one Cl atom replacing one Si atom 5.3 Å under the Si-terminated (021) face of ZrSi$_2$, axes c < a < b by RPBE on rescaled rev-vdW-DF2 geometries (remark: the same calculation in rev-vdW-DF2 missed its lab check on pure metals) -> substitutional formation energy E$_f$ (μ_Cl from gaseous HCl minus 1/2 H$_2$, μ_Si from bulk solid Si) 2.29 eV